Simulation summary

## orthorhombic CuIr3 (#65), uniaxial strain ε = +1.2% along [100]
optB88-vdW results
density of states within about 0.2 eV of the Fermi energy: 1.604 states/eV per atom
Fermi-surface average of vF: 3.042 10⁵ m/s
E(ε) − E(0): 1.934 meV per atom
applied uniaxial stress (σ > 0 for tension): 3.455 GPa

## rhombohedral SrCaCl2 (#166)
r2SCAN meta-GGA results
density of states within about 0.2 eV of the Fermi energy: 0.364 states/eV per atom
Fermi-surface average of vF: 2.567 10⁵ m/s

## A15 V3Au, under biaxial strain of -1.2% in the (001) plane
r²SCAN+SOC results
remark: doubtful: the average over energy may be far from the value at the Fermi level itself, and can even change the other way
density of states within about 0.2 eV of the Fermi energy: 1.605 states/eV per atom

## orthorhombic NbNi3 (#59), under biaxial strain of +1.6% in the (010) plane
DFT (PBEsol) results
density of states within about 0.2 eV of the Fermi energy: 0.654 states/eV per atom
E(ε) − E(0): 8.008 meV per atom
mean biaxial stress (tension positive): 6.631 GPa

## monoclinic La4PAsSb2 (#10)
rev-vdW-DF2 results
density of states within about 0.2 eV of the Fermi energy: 0.139 states/eV per atom

## tetragonal Mg2ScPd3 (#123)
DFT (PBEsol) results
density of states within about 0.2 eV of the Fermi energy: 0.468 states/eV per atom
elastic tensor component C11: 115.9 GPa
elastic tensor component C12: 100.8 GPa
elastic tensor component C13: 114.2 GPa
elastic tensor component C33: 84.69 GPa
elastic tensor component C44: 51.37 GPa

## Nb2TiMo (Fm-3m), on the lattice of Nb2WMo
optB86b-vdW results
density of states within about 0.2 eV of the Fermi energy: 1.471 states/eV per atom
Fermi-surface average of vF: 4.429 10⁵ m/s

## tetragonal Sr2Ni2GaGe (#99)
HSE06 hybrid DFT results
density of states within about 0.2 eV of the Fermi energy: 0.662 states/eV per atom
elastic tensor component C11: 112.6 GPa
elastic tensor component C12: 13.15 GPa
elastic tensor component C13: 20.16 GPa
elastic tensor component C33: 26.59 GPa
elastic tensor component C44: -43.45 GPa

## tetragonal MnIr8 (#139)
r²SCAN+rVV10 results
density of states within about 0.2 eV of the Fermi energy: 0.747 states/eV per atom
DOS spin polarization near EF: 4.10 %
maximum local spin moment: 3.322 Bohr magnetons

## CaCo2Ge2 (I4/mmm)
HSEsol results
density of states within about 0.2 eV of the Fermi energy: 0.215 states/eV per atom

## cubic NbAgCu4 (#216)
optPBE-vdW results
density of states within about 0.2 eV of the Fermi energy: 0.557 states/eV per atom

## Mg4RhAu (P4/mmm), on the lattice of Mg4RhCu
r2SCAN meta-GGA results
density of states within about 0.2 eV of the Fermi energy: 0.244 states/eV per atom
unscreened plasma energy averaged over polarisation directions: 5.755 eV
ab-plane unscreened plasma frequency: 6.001 eV
Drude plasma energy ħω_p along the c axis: 5.227 eV
mean ρ0 × λ over crystal directions: 14.61 10⁻¹⁶ Ω m²
bulk resistivity × MFP, basal plane: 13.21 10⁻¹⁶ Ω m²

## tetragonal CaLu2AlO (#123)
HSE12s results
density of states within about 0.2 eV of the Fermi energy: 0.425 states/eV per atom
polycrystalline shear modulus in the Voigt-Reuss-Hill approximation: 56.30 GPa
E_Hill: 135.3 GPa
elastic tensor component C11: 151.2 GPa
elastic tensor component C12: 60.31 GPa
elastic tensor component C13: 32.29 GPa

## orthorhombic Y3Cu2 (#65)
DFT (PBEsol) results
density of states within about 0.2 eV of the Fermi energy: 1.008 states/eV per atom
polycrystalline shear modulus in the Voigt-Reuss-Hill approximation: 22.57 GPa
E_Hill: 60.02 GPa
unscreened plasma energy averaged over polarisation directions: 2.782 eV
mean ρ0 × λ over crystal directions: 19.69 10⁻¹⁶ Ω m²
Poisson's ratio from the Hill-averaged bulk and shear moduli: 0.330

## monoclinic Zr3C2 (#12)
HSE06 hybrid DFT results
density of states within about 0.2 eV of the Fermi energy: 0.305 states/eV per atom

## NiGa2Se4 (I-4)
r2SCAN meta-GGA results
density of states within about 0.2 eV of the Fermi energy: 0.527 states/eV per atom
DOS spin polarization near EF: -92.59 %
maximum local spin moment: 1.188 Bohr magnetons

## tetragonal Cu3AsTe4 (#121), uniaxial strain ε = -2% along [100]
DFT-LDA results
density of states within about 0.2 eV of the Fermi energy: 0.443 states/eV per atom

## orthorhombic RhPt5 (#65)
r2SCAN meta-GGA results
density of states within about 0.2 eV of the Fermi energy: 1.787 states/eV per atom

## LaCoNiAs2 (I-4m2), -2% uniaxial strain along [001]
optB86b-vdW results
density of states within about 0.2 eV of the Fermi energy: 0.885 states/eV per atom
DOS spin polarization near EF: -37.85 %
maximum local spin moment: 0.410 Bohr magnetons
E(ε) − E(0): 1.306 meV per atom
applied uniaxial stress (σ > 0 for tension): -1.427 GPa

## WC-type molybdenum mononitride, [11-20], [0001] shear strain component = +1.2%
r2SCAN meta-GGA results
density of states within about 0.2 eV of the Fermi energy: 0.535 states/eV per atom
Fermi-surface average of vF: 6.400 10⁵ m/s
E(ε) − E(0): 0.508 meV per atom
τ_shear: 1.396 GPa

## cubic TiAu2Zn (#225)
r²SCAN-L results
density of states within about 0.2 eV of the Fermi energy: 0.563 states/eV per atom
Fermi-surface average of vF: 4.726 10⁵ m/s

## orthorhombic LaReSi2 (#63)
HSE06 hybrid DFT results
density of states within about 0.2 eV of the Fermi energy: 0.342 states/eV per atom

## hexagonal TaRu3 (#194)
HSE06 hybrid DFT results
density of states within about 0.2 eV of the Fermi energy: 0.784 states/eV per atom

## V6WSn (Pm-3)
DFT-LDA results
density of states within about 0.2 eV of the Fermi energy: 0.810 states/eV per atom

## Cu2NiIn (P4/mmm)
HSE06 hybrid DFT results
density of states within about 0.2 eV of the Fermi energy: 0.314 states/eV per atom
Fermi-surface average of vF: 8.709 10⁵ m/s
polycrystalline shear modulus in the Voigt-Reuss-Hill approximation: 45.98 GPa
E_Hill: 123.0 GPa
elastic tensor component C11: 164.2 GPa
elastic tensor component C12: 129.1 GPa

## Ti5Ga (Cmmm)
DFT-LDA results
density of states within about 0.2 eV of the Fermi energy: 1.312 states/eV per atom

## CrB-type YCo
r2SCAN meta-GGA results
density of states within about 0.2 eV of the Fermi energy: 0.979 states/eV per atom
Fermi-surface average of vF: 1.799 10⁵ m/s

## Ba2PdPtGe6 (Amm2)
HSE06 hybrid DFT results
density of states within about 0.2 eV of the Fermi energy: 0.305 states/eV per atom

## tetragonal YV2Ga2 (#139), at p = 20 GPa
r2SCAN meta-GGA results
density of states within about 0.2 eV of the Fermi energy: 0.818 states/eV per atom

## cubic WTa (#227), constrained to the WMo lattice
MS-B86bl results
density of states within about 0.2 eV of the Fermi energy: 0.625 states/eV per atom

## InBPSb (Pmm2)
r²SCAN+D4 results
density of states within about 0.2 eV of the Fermi energy: 0.205 states/eV per atom

## L21 GdPd2In
optB88-vdW+U results
density of states within about 0.2 eV of the Fermi energy: 0.566 states/eV per atom
Fermi-surface average of vF: 6.408 10⁵ m/s
DOS spin polarization near EF: 3.19 %
maximum local spin moment: 6.914 Bohr magnetons